Computed values

| Crystal | System | Functional | Minimum adsorbate–surface C–Rh distance [Å] | Longest F-C bond length in the adsorbate [Å] |
|---|---|---|---|---|
| CF3 on Rh(111) with 4.0 preadsorbed N atoms per nm² | surface cell area 1.01 nm² | rev-vdW-DF2 | 2.05 | 1.37 |